DFT results

Ir5RhCo10 in C222 was studied in DFT (r2SCAN), where its mean nearest-neighbour (NN) distance of iridium for a coordination number of 12 equals 2.608 Å.

Fe2Ir3RhPt3 in Cm was studied in DFT-PBEsol (remark: not the ground state), where its mean nearest-neighbour (NN) distance of iridium for a coordination number of 12 equals 2.686 Å and its mean nearest-neighbour (NN) distance of rhodium for a coordination number of 12 equals 2.699 Å.

RhCo5Ir3 in Imm2 was studied in DFT-PBEsol (remark: doubtful), where its mean nearest-neighbour (NN) distance of iridium for a coordination number of 12 equals 2.561 Å.

Ti4Co3IrRh4 in P2/c was studied in DFT-PBEsol, where its mean nearest-neighbour (NN) distance of iridium for a coordination number of 12 equals 2.604 Å and its mean nearest-neighbour (NN) distance of cobalt for a coordination number of 12 equals 2.631 Å.